We ran HSE06 on a substitutional tantalum impurity at the hafnium site in monoclinic hafnium oxide and found that its μ_spin(q = +1) is 0 μB, its μ_spin(q = 0) is 1 μB and its μ_spin(q = -1) is 2 μB.